Simulation summary

Q: What does DFT (r2SCAN) give for spinel zinc indate?
A: The elastic constant (C11) is 224 GPa, the elastic constant (C12) is 123 GPa and the elastic constant (C44) is 76.1 GPa.

Task: estimate the r2SCAN+U result for triclinic Ba<sub>2</sub>Fe<sub>3</sub>HP<sub>6</sub>O<sub>22</sub> [P-1].
Answer: bulk over shear modulus 1.86, longitudinal sound speed 5.91 km/s, transverse sound speed 3.31 km/s, mean sound speed 3.68 km/s, Debye temperature 468 K and minimum lattice thermal conductivity 1.3 W/(m K)